According to ωB97X-D3(BJ), the transition state of the gas-phase protolysis Ti(N(CH3)2)4 + (CH3)2NNH2 → Ti(CH3N(CH3)NH)(N(CH3)2)3 + HN(CH3)2 (singlet reaction channel) has a r(H–N) for the bond being formed of 1.34 Å and a Mayer bond order between the bond-forming H and N atoms of 0.39.
At the ωB97X-D3(BJ) level, the entrance-channel complex of gas-phase protonolysis, Ta(N(CH$_3$)$_2$)5 + CH$_3$OH → Ta(N(CH$_3$)$_2$)4(CH$_3$O) + HN(CH$_3$)$_2$ (spin multiplicity 1) shows a r(H–N) for the bond made in the reaction of 2.47 Å and a Mayer bond order of the H–N bond formed in the reaction of 0.00.